- InGaNSb [No. 156], at 1.5 GPa: rev-vdW-DF2 density of states within about 0.2 eV of the Fermi energy 0.206 states/eV per atom, mean Fermi speed 3.951 10⁵ m/s
- FePtNi6 [No. 25]: revPBE density of states within about 0.2 eV of the Fermi energy 1.239 states/eV per atom, spin polarization near the Fermi level -70.23 %, largest local magnetic moment (spin contribution) 2.921 Bohr magnetons
- VPtSi [No. 216], lattice parameters set to VCoSi values: DFT-LDA density of states within about 0.2 eV of the Fermi energy 0.978 states/eV per atom, mean Fermi speed 2.534 10⁵ m/s, largest local magnetic moment (spin contribution) 0.000 Bohr magnetons
- Cu2Co3Ni3 [R-3m], at 10 GPa: DFT (PBE) density of states within about 0.2 eV of the Fermi energy 1.257 states/eV per atom, spin polarization near the Fermi level -75.65 %, largest local magnetic moment (spin contribution) 1.803 Bohr magnetons